Simulation summary

elementary step Si3H8* → SiH3SiH2* + SiH3* on the Co/Si termination of CoSi(100) in the presence of 13.7 preadsorbed Si atoms/nm², slab area 1.17 × 10⁻¹⁴ cm² per cell / rev-vdW-DF2 / Si···Si distance in the TS, breaking bond: 2.63 angstrom / absolute value of the transition-state imaginary frequency, frozen slab: 288 cm⁻¹ / net Bader charge on the adsorbate in the activated complex: -0.04 e / ZPE correction to the forward barrier: -0.06 eV
vacuum-separated HfO2 (001) slab containing 6 cation planes and constructed from the non-centrosymmetric orthorhombic structure (space group Pca2_1), polar axis [001], (1×2) surface cell of 52 Å² with 1 × (F⁻ adsorbed on the P+ surface, F substituted for O on the P− surface) / PBEsol on r²SCAN+rVV10 geometries (remark: not checked against measurements) / vacuum level difference between the polar faces (positive minus negative): 0.40 eV
Al3Sc [Pm-3m], L12 structure, under a constant hydrostatic pressure of 8 GPa, in tension along [100], other stresses relaxed, stress and strain counted from the hydrostatic state / r2SCAN (remark: past the first instability in r2SCAN) / ΔV/V0 at 17.5% tensile strain: 11.0 % / ΔV/V0 at 20% tensile strain: 12.7 % / ΔV/V0 at 22.5% tensile strain: 14.6 % / ΔV/V0 at 25% tensile strain: 16.3 % / ΔV/V0 at 27.5% tensile strain: 17.9 % / ΔV/V0 at 30% tensile strain: 19.5 %
orthorhombic zirconium disilicide [Cmcm], migration of the Ni interstitial, c < a < b setting / RPBE on r²SCAN geometries (remark: not checked against measurements) / migration energy in the (010) plane: 2.88 eV / upper bound on the migration barrier for three-dimensional diffusion: 4.24 eV / transition-state solution energy of Ni, highest saddle, vs. elemental bulk Ni: 1.94 eV
OH-terminated α-cristobalite SiO2(101) bearing 4.9 single Si–OH groups per square nanometer, Cl atom (in ClOV; bonded to V) of the adsorbed product of the step O-VOCl2* + H → O-VOCl* + HCl (earlier: VOCl3 binds at O-H and loses Cl as HCl), coverage 0.61 × 10¹⁴ cm⁻² / PBEsol ΔSCF on r²SCAN+rVV10 geometries (remark: not checked against measurements; the product may have lower forms) / Cl 2p3/2 XPS chemical shift referenced to the Cl atom bonded to V in the free VOCl3 molecule: -1.75 eV
the reaction MoO2I2* → MoOI2* + O* on Mo(110) precovered with 5.3 I per nm², 1.12 nm² cell / harmonic transition-state theory on r²SCAN+rVV10//rev-vdW-DF2 (remark: the same calculation in rev-vdW-DF2 missed its lab check on clean surfaces' barriers; the layer rearranges into a higher form than its reference, and a lower one may exist; the barrier may be too high, as the path starts above the reactants' lowest state; may be too fast, as any rise to the separated fragments isn't counted) / log10(k1/s⁻¹), forward step, T = 200 °C: 1.3 / log10(k1/s⁻¹), forward step, T = 300 °C: 3.3 / log10(k1/s⁻¹), forward step, T = 400 °C: 4.7
layered hexagonal (held flat) AlN with Mg on 8.33% of the cation sites and Hf on 8.33% of the cation sites, clamped to the wurtzite phase's (0001) plane at +3% biaxial strain, one quasi-random Al40Mg4Hf4N48 cell / HSE06 on r²SCAN+rVV10 geometries (remark: not checked against measurements) / VBM relative to the wurtzite film's VBM (anion-aligned): 0.79 eV / CBM relative to the wurtzite film's CBM (anion-aligned): 0.16 eV
adsorbed rhenium cluster of 3 atoms on single-layer WS2, unreacted with the surface / PBEsol (remark: the same calculation in r2SCAN+rVV10 missed its lab check; rests on an intact structure that is metastable against reacting with the surface) / relative energy of the upright or heaped isomer with respect to the flat-lying isomer: -1.66 eV
amorphous Ga-Zn-O with Ga:Zn = 1:5, Zn atom (with a share of the trapped electrons; neighbours O at 1.96 and 1.98 Å; nearest metal Zn at 2.35 Å; 3.87 Å from the defect) at interstitial H (charge -1; as a hydroxyl; nearest metals Zn at 2.4 Å, Zn at 2.5 Å, Zn at 2.6 Å, Zn at 2.6 Å and Zn at 2.8 Å) / LAK on r²SCAN geometries (remark: such values missed their lab check; a learned potential made the glass; it may ionize in a larger cell; metals trap two of the electrons, and in HSE06 such forms are almost never as stable as charge +1; includes a lasting rearrangement of the glass) / ⁶⁷Zn C_Q: 43.2 MHz / η (EFG): 0.18
cristobalite-like germanium diselenide [I-42d], interstitial N / DD-RSH-CAM (remark: this charge state isn't settled) / nearest-neighbour N–Se distance, charge state +1: 1.81 angstrom / nearest-neighbour N–Se distance, charge state 0: 1.79 angstrom / nearest-neighbour N–Ge distance, charge state -1: 1.86 angstrom / nearest-neighbour N–Ge distance, charge state -2: 1.85 angstrom / nearest-neighbour N–Ge distance, charge state -3: 1.84 angstrom
amorphous In-Ga-Zn oxide (In:Ga:Zn = 1:1:4), O atom (bonded to 2 In and 2 Zn at 2.00 to 2.34 Å), defect-free, quenched sample 5 / r2SCAN (remark: such values missed their lab check; a learned potential made the glass) / ¹⁷O quadrupole coupling C_Q (eQV_zz/h): -1.09 MHz / η (EFG): 0.60
wurtzite ZnO [P63mc], Rh on Zn's site, neutral, 3 unpaired electrons, 1e20 defects/cm³ / PBEsol (partly with r²SCAN force constants) + T-matrix and Boltzmann transport (remark: the same calculation in r2SCAN missed its lab check; leaves out scattering by the defect's spin or reorientation; the longest shear waves are probably too slow) / average phonon-defect relaxation rate 1/τ at 0.5 THz, force-constant change only: 0.13 ns⁻¹ / average phonon-defect relaxation rate 1/τ at 1 THz, force-constant change only: 3.6 ns⁻¹
zinc-blende gallium(III) arsenide [F-43m], interstitial Fe, charge +2, spin 2, about C3v symmetry, nucleus: As with 4 Ga at 2.51 to 2.52 Å and 1 Fe at 2.61 Å, 2.61 Å from the atom with the most spin / r²SCAN on HSE06 geometries / site spin magnetisation (Voronoi-cell integration): 0.068 electrons
oxygen-doped 2H-MoTe2 (P63/mmc) at a doping concentration of 1.6×10²¹ cm⁻³ (6.25% of Te sites), bulk layered compound, periodic impurities in the neutral charge state, lattice vectors from r2SCAN+rVV10 before doping, SOC off / LAK on r²SCAN+rVV10 geometries (remark: the same calculation in HSE06 missed its lab check; other states lie between the host-like edges) / computed Δ(EC − EV) on doping for the host-like band edges: -0.207 eV
single In adatom on the Pt(111) surface / r²SCAN+rVV10 (remark: this method missed its lab check on barriers; the program warned about an electronic state) / activation energy for adatom hopping along the easiest direction: 0.107 eV
gaseous SiF3(OAc), name: (acetato)trifluorosilane / G0W0@ωB97X-D3(BJ)//ωB97X-D3(BJ) / ionisation energy of occupied level 1, counted from the highest, degenerate levels grouped: 11.7 eV / ionisation energy of occupied level 2, counted from the highest, degenerate levels grouped: 13.0 eV / ionisation energy of occupied level 3, counted from the highest, degenerate levels grouped: 14.2 eV / ionisation energy of occupied level 4, counted from the highest, degenerate levels grouped: 14.8 eV / ionisation energy of occupied level 5, counted from the highest, degenerate levels grouped: 15.4 eV / ionisation energy of occupied level 6, counted from the highest, degenerate levels grouped: 16.0 eV
α-AlF3(01-12) with one added AlF3 unit, ligand transfer F* + Si(CH3)3(NMe2) → NMe2* + SiF(CH3)3, which hands NMe2 to the added Al atom (originally bonded to 5 F), 1.92 nm² cell / r²SCAN+rVV10 (remark: not checked against measurements) / ΔE_ads before reaction (negative if bound): -1.47 eV / energy of reaction from the isolated reactants to the adsorbed products, without desorption: -0.78 eV / reaction energy from the separated reactants to the separated products, in the surface's lowest form found: -0.75 eV
α-Al2O3 [R-3c], Ga on Al's site next to La on Al's site, charge 0, atom: O with 3 Al at 1.83 to 1.94 Å and 1 La at 2.49 Å, 2.5 Å from the defect / HSE06 ΔSCF on r²SCAN geometries (remark: such values missed their lab check) / O 1s core-level shift relative to the perfect crystal: -0.59 eV
Co-decorated coherent Rh(111)/Ru(0001) interface, Rh-site substitution 3.3 Å from the interfacial plane, one impurity atom per 0.75 nm², supercell of 1:1 surface unit cells, 0° in-plane rotation, -0.6% and -0.6% strain applied to Ru / r2SCAN (remark: not checked against measurements; an idealized interface, with no sites tried inside the Ru) / segregation energy ΔE_seg from a bulk Rh substitutional site (negative if bound): 0.03 eV
Ca-W co-doped m-HfO2 (P21/c), 6.25 cat% Ca and 6.25 cat% W, zero external stress, random alloy modelled by one Hf28Ca2W2O64 SQS / PBEsol / mean strain-clamped static permittivity, electronic plus ionic: 19.6 / lowest eigenvalue of the clamped static dielectric tensor: 15.9 / middle principal static relative permittivity at fixed strain: 20.6 / largest principal low-frequency dielectric constant, clamped (fixed strain): 22.2
Ge(100)-(2×1), with one Br on each dimer atom, etch step (*Ge)GeBr3 + HCl(g) → *GeH + GeBr3Cl(g) (HCl breaking the last Ge-Ge back bond; once the site has reacted with 2 Br2), 1.28 nm² cell / rev-vdW-DF2//r²SCAN+rVV10 (remark: r2SCAN+rVV10 missed its lab check on barriers; a barrierless path may exist; a higher saddle may lie on the way; includes the strain of a crowded layer; may include the relief of strain in an etched pit; other bonds change too; the saddle covers only a later part of the step; the saddle covers only part of the step) / backward barrier from the surface-bound products: 1.81 eV
elementary step NH3* → NH2* + H* on RuSi(110) (CsCl structure, Ru/Si termination) precovered with 10.3 Si nm⁻², slab area 0.97 × 10⁻¹⁴ cm² per cell / harmonic transition-state theory on RPBE//rev-vdW-DF2 / log10(k1/s⁻¹), forward step, T = 200 °C: 11.1 / log10(k1/s⁻¹), forward step, T = 300 °C: 11.4 / log10(k1/s⁻¹), forward step, T = 400 °C: 11.6 / log10 of the reverse rate constant in s⁻¹ at 300 °C, per site at unit coverages: 6.3 / log10 of the reactive sticking coefficient at 300 °C: -3.5
wurtzite aluminum nitride, Cr on the Al site, μ_tot(q = -1) = 4 μB, μ_tot(q = -2) = 5 μB / HISS (remark: this method missed its lab check) / (-/2-) charge transition level above the VBM: 5.71 eV / (-/2-) charge transition level below the CBM: 0.91 eV
reaction CoH(PF3)4(g) + 2 SiH3CH3(g) → CoSi2(s) + 4 PF3(g) + 5/2 H2(g) + 2 CH4(g) / optB88-vdW//rev-vdW-DF2 (remark: this method missed its lab check, putting depositions too far uphill) / ΔEel for the reaction: 0.09 eV / reaction free energy at 200 °C with each gas at 1 bar: -3.66 eV / reaction free energy at 300 °C with each gas at 1 bar: -4.38 eV / reaction free energy at 400 °C with each gas at 1 bar: -5.10 eV